Computed values

compound  space group  theory  result
trigonal Ge6SSe3Te2  P3m1  DFT (r2SCAN)  electron band mass 0.25 m_e
Cd3SiS2F6  P-3m1  SevenNet-l3i5+D3(BJ) (machine-learned potential)  cell volume per atom 16.9 Å³ per atom